Calculated properties

Task: estimate the PET-OMAD-S (machine-learned potential) result for Sn$_4$SiGe$_3$ (space group #160) (remark: without LO-TO splitting).
Answer: ω$_{max}$(Γ) 321 cm^-1

Q: What does SOGGA give for Sr$_3$PdAs$_4$ (space group #71)?
A: The average DOS within approximately ±0.2 eV of the Fermi level is 0.301 states/eV per atom.

Task: estimate the PET-OMat-S (machine-learned potential) result for LaZr3 (space group P4/mmm).
Answer: V/N 25.8 Å^3/atom

Q: What does r2SCAN give for Li$_2$BaAsP (space group #107)?
A: The mean phonon thermal conductivity κ$_{ph}$ at a temperature of 300 K is 4.891 W/(m K), the lattice thermal conductivity κ$_⊥$ (normal to c) at room temperature is 5.326 W/(m K), the lattice thermal conductivity κ$_L$ along c at room temperature is 4.019 W/(m K) and the average lattice thermal conductivity of the isotopically pure crystal at room temperature is 4.980 W/(m K).

Task: estimate the B3LYP result for MgHfSiO5 (space group Cc).
Answer: calculated smallest direct gap 6.626 eV

Q: What does rVV10 give for SnZnSeTe (space group #31)?
A: The G$_{VRH}$ is 11.21 GPa, the VRH-averaged elastic modulus E is 28.60 GPa and the Voigt-Reuss-Hill Poisson ratio ν$_{VRH}$ is 0.276.

Q: What does PET-OMat-S (machine-learned potential) give for In$_3$CrNi$_2$O$_6$ (space group #12)?
A: The V/N is 13.2 Å^3/atom.

Task: estimate the r2SCAN result for InGa$_2$P$_3$ (space group #25).
Answer: E$_{form}$ -0.45 eV/atom

Task: estimate the SCAN+rVV10 result for LaCuZnGe$_2$ (space group #119) (remark: doubtful: it includes the strain energy of another functional's geometry).
Answer: E$_{form}$ -0.60 eV/atom

Task: estimate the HSE06 result for Y$_2$RhSi (space group #38).
Answer: lowest zone-center optical phonon frequency (negative if imaginary) 97.53 cm^-1

Task: estimate the PBEsol result for TaRuCoCu (space group F-43m).
Answer: lowest zone-center optical phonon frequency (negative if imaginary) 167.3 cm^-1

Q: What does HSE06 give for AgYGaSn (space group Pmmm) (on the lattice of MgYGaSn)?
A: The calculated electronic band gap is 0.00 eV.